Relaxed structures from a DFT study of Sc on Hf's site next to Ta on Hf's site in HfZrO4 (Pc); polar orthorhombic phase, Hf and Zr in alternate (001) planes

They can include metastable forms, forms that only their symmetry keeps from distorting, and reference structures, such as a clean host or a free molecule. Many lattices were held, and may come from another functional. Learned potentials proposed many of the starting structures, and made any amorphous part.

A supercell with the defect (22 Hf, 96 O, 1 Sc, 1 Ta and 24 Zr atoms, charge -1, net moment 1 μB), relaxed in HSE06:
144
Lattice="-5.2731 -10.1022 5.0861 -5.25 5.0511 -10.1482 5.2808 -5.0511 -10.1641" pbc="T T T"
Zr -0.13 -1.149 -17.797
O -1.401 -4.875 -16.488
O -1.385 0.187 -16.485
O -0.713 -2.205 -15.984
Hf -2.437 -6.241 -15.225
Hf 0.197 -3.866 -15.23
Hf -2.425 -1.172 -15.227
O -3.805 -5.225 -13.966
O -1.168 -4.872 -13.963
O -3.802 -0.179 -13.96
O -1.172 0.174 -13.964
O -4.527 -7.91 -13.369
O -1.905 -7.232 -13.426
O -4.54 -2.871 -13.422
O 0.717 -2.869 -13.434
O -1.909 -2.184 -13.435
Zr -2.789 -8.915 -12.688
Zr -5.404 -6.247 -12.679
Zr -0.13 -6.239 -12.684
Zr -2.766 -3.87 -12.687
Zr 2.499 -3.876 -12.676
Zr -0.133 -1.188 -12.683
Zr -2.775 1.188 -12.677
O -4.038 -10.284 -11.403
O -1.4 -9.918 -11.41
O -4.028 -5.234 -11.405
O 1.232 -5.24 -11.403
O 3.814 -4.966 -11.445
O -1.397 -4.872 -11.41
O -4.033 -0.185 -11.405
O -1.401 0.175 -11.41
O -5.968 -7.241 -10.852
O -0.713 -7.248 -10.869
O -3.341 -2.856 -10.874
O 1.912 -2.855 -10.883
O -5.972 -2.202 -10.866
O -0.712 -2.208 -10.878
O -3.347 2.19 -10.862
O -3.334 -7.914 -10.846
Hf 0.198 -3.889 -10.153
Hf -2.436 -11.277 -10.147
Hf -5.071 -8.923 -10.14
Hf 0.198 -8.917 -10.142
Hf -2.439 -6.23 -10.145
Ta 2.856 -6.221 -10.136
Hf -5.075 -3.88 -10.142
Hf -2.439 -1.18 -10.146
Hf -5.076 1.174 -10.14
O -3.816 -10.281 -8.884
O -1.181 -9.932 -8.886
O 1.427 -5.276 -8.878
O -3.817 -5.232 -8.882
O -6.446 -4.879 -8.879
O -1.189 -4.872 -8.886
O 4.031 -4.849 -8.88
O -3.817 -0.18 -8.882
O -6.449 0.183 -8.875
O -1.182 0.176 -8.893
O -1.926 -12.291 -8.36
O 3.326 -7.207 -8.409
O 0.718 -2.881 -8.362
O -1.916 -2.181 -8.352
O -4.556 -7.925 -8.335
O 0.705 -7.936 -8.333
O -7.188 -7.232 -8.338
O -1.92 -7.23 -8.343
O -4.548 -2.87 -8.347
O -7.177 -2.184 -8.346
O -4.568 2.183 -8.347
Zr -0.155 -11.311 -7.586
Zr -2.777 -8.92 -7.605
Zr 2.484 -8.917 -7.612
Zr -5.416 -6.237 -7.597
Zr -0.146 -6.236 -7.605
Zr -8.064 -3.865 -7.577
Zr -2.777 -3.866 -7.606
Zr 2.492 -3.885 -7.639
Zr -5.415 -1.189 -7.598
Zr -0.14 -1.188 -7.618
Zr -2.786 1.194 -7.606
O -4.04 -10.28 -6.33
O 1.222 -10.267 -6.341
O -1.41 -9.905 -6.329
O -9.278 -5.258 -6.336
O -4.035 -5.231 -6.326
O 1.23 -5.226 -6.332
O -6.661 -4.862 -6.323
O -1.405 -4.866 -6.329
O -4.046 -0.174 -6.326
O -1.407 0.18 -6.34
O -0.747 -12.295 -5.831
O -3.35 -7.899 -5.793
O 1.915 -7.894 -5.809
O -5.993 -7.249 -5.793
O -0.715 -7.243 -5.787
O 1.921 -2.852 -5.801
O -8.605 -2.828 -5.82
O -3.349 -2.847 -5.804
O -5.972 -2.196 -5.788
O -0.712 -2.197 -5.81
O -3.35 2.2 -5.796
Hf -2.429 -11.293 -5.072
Hf -5.08 -8.921 -5.066
Hf 0.185 -8.923 -5.074
Hf -7.734 -6.209 -5.068
Hf -2.445 -6.223 -5.062
Hf -5.078 -3.874 -5.064
Hf 0.193 -3.866 -5.068
Hf -2.442 -1.175 -5.07
Sc 0.196 -13.959 -5.047
O -3.827 -10.28 -3.812
O -1.188 -9.923 -3.813
O -9.092 -5.248 -3.781
O -3.822 -5.223 -3.8
O -6.462 -4.871 -3.806
O -1.183 -4.879 -3.81
O -3.816 -0.178 -3.803
O -1.185 0.184 -3.812
O -1.935 -12.268 -3.26
O -4.561 -7.916 -3.272
O -7.196 -7.231 -3.263
O -1.925 -7.235 -3.27
O -4.559 -2.865 -3.277
O 0.707 -2.874 -3.266
O -1.919 -2.194 -3.303
Zr -2.787 -8.923 -2.535
Zr -5.425 -6.229 -2.523
Zr -0.153 -6.24 -2.53
Zr -2.781 -3.846 -2.514
Zr -0.147 -1.17 -2.517
O -4.047 -10.282 -1.26
O -1.418 -9.916 -1.251
O -1.417 -4.883 -1.253
O -4.052 -5.218 -1.243
O -3.36 -7.899 -0.731
O -5.993 -7.251 -0.723
O -3.363 -2.818 -0.738
O -0.747 -2.22 -0.729
Hf -2.455 -11.279 0.01
Hf -5.086 -8.926 0.005
Hf -2.457 -6.234 0.015
O -3.836 -10.275 1.259
O -3.816 -5.219 1.271
O -4.562 -7.912 1.782
